Formula & System & Functional & Remark & Result \\
\hline
the gas-phase dissociative ionization e⁻ + Co(CO)2(NO)(SMe2) → Co(CO)2(NO)⁺ + Me2S + 2 e⁻ & - & r²SCAN-D4//ωB97X-D3(BJ) & not checked against measurements & 0 K thermochemical threshold energy 9.49 eV \\
a-In-Ga-O (cation ratio In:Ga = 1:2) & O atom (bonded to 2 In and 1 Ga; 3.41 Å from the defect) at an O vacancy holding one H (charge +1; as H on metal; the missing O was bonded to 2 Ga; nearest metals Ga at 1.8 Å, Ga at 2.0 Å, Ga at 2.7 Å, In at 3.3 Å and In at 3.6 Å) & HSE06 on r²SCAN geometries & such values missed their lab check; a learned potential made the glass & C_Q (e²qQ/h) of ¹⁷O 5.67 MHz \\